Within PET-OMat-S (machine-learned potential), an Ag dopant on a Cd site (AgCd) (site 2 of 3) in ordered Mg0.5Cd0.5S (space group No. 156) (1 in 9) is found to have an energy of substitution of 1.60 eV. Within PET-OMAD-S (machine-learned potential), Ti substituting for Hf in CaHfIr (space group P4/nmm) (1 in 8) is found to have an energy of substitution of 0.29 eV. A Re dopant on a Cd site (ReCd) in stannite-type Cu2CdSiTe4 (1 in 4) was studied in r²SCAN, where its energy of substitution equals 4.00 eV. Within r²SCAN, a Pt dopant on a Fe site (PtFe) in FeSb4 (space group No. 5) (1 in 6) is found to have an energy of substitution of -1.16 eV. A Hg dopant on a Zn site (HgZn) in ScPt6Zn (space group No. 123) (1 in 4) was studied in r2SCAN+SOC, where its energy of substitution equals 1.52 eV. Within r²SCAN, a Mn dopant on a Ti site (MnTi) in TiZn (space group No. 123) (1 in 16) is found to have an energy of substitution of -0.89 eV. A Ge dopant on a Pb site (GePb) in HPb2PF10 (space group No. 2) (1 in 4) was studied in LDA (remark: doubtful: it includes the strain energy of another functional's geometry), where its energy of substitution equals 1.13 eV. A S dopant on a Se site (SSe) in MoCu3Se4 (space group No. 215) (1 in 16) was studied in PBEsol, where its energy of substitution equals -0.29 eV. Within r2SCAN+SOC, a Ge dopant on a Sc site (GeSc) in rock-salt scandium monosulfide (space group No. 225) (1 in 16) (remark: doubtful: it includes the strain energy of another functional's geometry) is found to have an energy of substitution of 4.55 eV. A N dopant on an O site (NO) in La2Y2Ge2O (space group No. 139) (1 in 5) was studied in MACE-MPA-0 (machine-learned potential), where its energy of substitution equals 2.67 eV. A Sc dopant on a Cu site (ScCu) in anti-ReO3 copper nitride (1 in 24) was studied in vdW-DF-cx (remark: doubtful: it includes the strain energy of another functional's geometry), where its energy of substitution equals -1.22 eV. Within PBEsol, a Sc dopant on an Yb site (ScYb) in YbHg (space group No. 221) (1 in 16) (remark: doubtful) is found to have an energy of substitution of 0.32 eV. An Al dopant on a Ge site (AlGe) in Hf2PdGe2 (space group No. 127) (1 in 12) was studied in PBEsol, where its energy of substitution equals 0.28 eV. Within PBEsol, a Ta dopant on a Ti site (TaTi) in CrTi2Ge2 (space group No. 127) (1 in 12) is found to have an energy of substitution of 0.74 eV. A Cl dopant on an O site (ClO) (next to 1 Ca and 2 Sn) in K2CaSnO4 (space group No. 10) (1 in 16) was studied in PBEsol, where its energy of substitution equals 2.54 eV. Within PBEsol, an O dopant on a N site (ON) (next to 3 Ga and 3 In) in Sc3In2GaN6 (space group No. 164) (1 in 18) is found to have an energy of substitution of -2.78 eV.